Computed values

Q: What does r2SCAN+rVV10 give for RbNpTeSe in R3m?
A: The nearest-neighbour Np–Se distance is 2.98 angstrom, the nearest-neighbour Np–Te distance is 3.16 angstrom and the nearest-neighbour Rb–Se distance is 3.47 angstrom.

Q: What does r2SCAN with spin–orbit coupling give for C18H18ClN3O4 in No. 1?
A: The spin splitting ΔEVB is 2 meV and the SOC-induced conduction-band spin splitting is 0.00 meV.

Task: estimate the r2SCAN result for MoNpBaO6 in No. 149.
Answer: CBM effective mass 8.20 m0

Q: What does r2SCAN give for Y5Cr2C7 in Cmmm?
A: The ⟨V_Bader⟩(Y) is 14.4 Å^3, the ⟨V_Bader⟩(Cr) is 12.3 Å^3 and the ⟨V_Bader⟩(C) is 14.5 Å^3.

Q: What does r2SCAN shifted to the HSE06 gap give for TlY(SO4)2 in P-3m1?
A: The optical absorption edge at 1 μm⁻¹ (direct transitions only) is 6.92 eV, the calculated energy difference ΔE (absorption onset minus band gap) is 0.29 eV, the optical absorption edge at 10 μm⁻¹ (direct transitions only) is 7.43 eV, the 589 nm absorption coefficient due to k-conserving transitions is 0.00 per μm and the ideal solar cell efficiency for a 0.5 μm thick absorber with direct absorption only is 0.0 %.

Task: estimate the r2SCAN+rVV10 result for Sn2CaK2S4 in No. 12.
Answer: calculated minimum vertical band gap in the presence of SOC 1.36 eV

Q: What does r2SCAN give for Na3TlY2O6 in C2/m?
A: The nearest-neighbour Y–O distance is 2.28 angstrom, the nearest-neighbour Tl–O distance is 2.33 angstrom and the nearest-neighbour Na–O distance is 2.46 angstrom.

Q: What does r2SCAN with spin–orbit coupling give for C14H8AgN3O3 in No. 2?
A: The spin splitting ΔEVB is 0.00 meV, the α (VB spin splitting) is 0.00 eV Å, the SOC-induced conduction-band spin splitting is 0.00 meV and the conduction-band spin-splitting coefficient α is 0.00 eV Å.